First-principles data

KSc5S6 [P-3m1]; r2SCAN; theoretical density 3.27 g/cc; energy relative to competing phases 13 meV/atom; atomisation energy per atom 5.31 eV per atom; DOS at EF 0.43 per eV per atom
Be5Si3P6Te2 [I-43m]; HSE06; volume 18 Å^3/atom
TlDy15O23(O2) [P1]; HSEsol; formation enthalpy -3.5 eV per atom
CuCdGeO4 [Pnma]; HSE06; calculated direct band gap 3.07 eV; theoretical density 5.75 g/cc; energy relative to competing phases 30 meV/atom
Hf3Tl2B4 [P-6m2]; r2SCAN; volume 14 Å^3/atom
BaCuAl3Si3O12 [P-3]; HSE06; calculated VBM–CBM gap 4.0 eV
LuHgHf2N2 (10-14) surface [P63/mmc]; r2SCAN; specific surface energy 1.7 J m-2
Mg5Tl2In12Si5As4P20 [I-42m]; G0W0@r²SCAN (with r²SCAN's spin-orbit coupling added); calculated direct QP gap (G₀W₀+SOC) 1.19 eV; calculated difference between the direct and fundamental band gaps (G0W0+SOC) 0.00 eV
TaNiP (210) surface [Pnma], NM calculation; PBEsol; workfunction 4.5 eV
FePdP (21-31) surface [P-62m]; r2SCAN; specific surface energy 1.2 J m-2
Hf10TaNbSi20As4 [P-1]; r2SCAN; G-modulus 97 GPa; modulus of elasticity 238 GPa
FePd13 (010) surface [C2/m]; r2SCAN; workfunction 4.7 eV
Li7Sr8Mg3Ga8Al14N31 [P1]; r2SCAN; volume 12 Å^3/atom
ReRh [Pnma]; r2SCAN; formation enthalpy -0.2 eV per atom
ZnBe3Te4 [Pmn21], Sb on Te's site; r²SCAN+rVV10, against HSE06's band edges; acceptor level above the VBM 0.47 eV; trap depth of the deepest defect level, relative to the nearest band edge 0.47 eV
CoAlO3 [R-3], ion: Li, by: interstitial, directions: 1; a search for hops corrected in HSE06 (with a learned potential, which alone relaxed some or all structures); lowest barrier to long-range interstitial Li migration with the HSE06 hybrid functional 2.60 eV